Calculated properties

1. Ta$_{2}$Co$_{2}$RuIrZn$_{2}$ (P$\bar{4}$m2, #115): DFT (r2SCAN) λ at the reflectance dip 430 nm, R$_{min}$ at the reflectivity dip 47 %
2. Ag$_{4}$Se$_{2}$F (Cmcm, #63): DFT (r2SCAN) λ at the reflectance dip 600 nm, R$_{min}$ at the reflectivity dip 19 %
3. Ba2AgAu6Ga (R-3m): DFT (r2SCAN) λ at the reflectance dip 650 nm, R$_{min}$ at the reflectivity dip 53 %
4. BaRh$_{2}$Sn$_{2}$ (P4/nmm, #129): DFT (r2SCAN) λ at the reflectance dip 660 nm, R$_{min}$ at the reflectivity dip 52 %
5. Ba$_{2}$ScRhO$_{6}$ (Fm$\bar{3}$m, #225): DFT (r2SCAN) λ at the reflectance dip 530 nm, R$_{min}$ at the reflectivity dip 7 %
6. bcc Fe (Im-3m): DFT (r2SCAN) λ at the reflectance dip 410 nm, R$_{min}$ at the reflectivity dip 45 %
7. La$_{2}$Ag$_{4}$In$_{5}$ (Immm, #71): DFT (r2SCAN) λ at the reflectance dip 420 nm, R$_{min}$ at the reflectivity dip 51 %
8. Sc$_{2}$CuAg (Fm$\bar{3}$m, #225): DFT (r2SCAN) λ at the reflectance dip 510 nm, R$_{min}$ at the reflectivity dip 29 %
9. TiP-type HfAs: DFT (r2SCAN) λ at the reflectance dip 410 nm, R$_{min}$ at the reflectivity dip 36 %
10. Sr$_{2}$CaPd$_{3}$Bi$_{4}$ (P$\bar{4}$m2, #115): r²SCAN+rVV10 λ at the reflectance dip 610 nm, R$_{min}$ at the reflectivity dip 35 %
11. Zr$_{2}$Rh$_{5}$Pt (Pbam, #55): DFT (r2SCAN) λ at the reflectance dip 580 nm, R$_{min}$ at the reflectivity dip 43 %
12. Sr2MgPt3Zn4 (P-4m2): DFT (r2SCAN) λ at the reflectance dip 700 nm, R$_{min}$ at the reflectivity dip 63 %
13. Fe$_{15}$Rh (Pm$\bar{3}$m, #221): DFT (r2SCAN) λ at the reflectance dip 400 nm, R$_{min}$ at the reflectivity dip 48 %
14. BaScPt$_{2}$Ga$_{2}$ (P$\bar{3}$m1, #164): DFT (r2SCAN) λ at the reflectance dip 520 nm, R$_{min}$ at the reflectivity dip 44 %
15. ErZn12 (I4/mmm): DFT (r2SCAN) λ at the reflectance dip 660 nm, R$_{min}$ at the reflectivity dip 60 %
16. AgSb (P$\bar{1}$, #2): DFT (r2SCAN) λ at the reflectance dip 630 nm, R$_{min}$ at the reflectivity dip 56 %